DFT results

breakdown of CHCHCHCHC already adsorbed on ruthenium (0001) into CHCHCHC* and CH*; harmonic transition-state theory on rev-vdW-DF2 (remark: this method missed its lab check on barriers); log10 of the rate constant of the forward reaction in s⁻¹ at 200 °C 1.4; log10 of the rate constant of the forward reaction in s⁻¹ at 300 °C 3.5; log10 of the rate constant of the forward reaction in s⁻¹ at 400 °C 5.0; log10 of the backward rate constant in site⁻¹ s⁻¹ at 300 °C and unit coverages 1.2
reaction Al(acac)(CH3)* → Al(CH3)* + acac* on Mo(110), acac: acetylacetonate; harmonic transition-state theory on r2SCAN+rVV10//rev-vdW-DF2 (remark: the same calculation in rev-vdW-DF2 missed its lab check on barriers; DFT didn't follow the whole path); log10 of the rate constant of the forward reaction in s⁻¹ at 200 °C 4.1; log10 of the rate constant of the forward reaction in s⁻¹ at 300 °C 5.7; log10 of the rate constant of the forward reaction in s⁻¹ at 400 °C 6.9; log10 of the backward rate constant in site⁻¹ s⁻¹ at 300 °C and unit coverages 8.5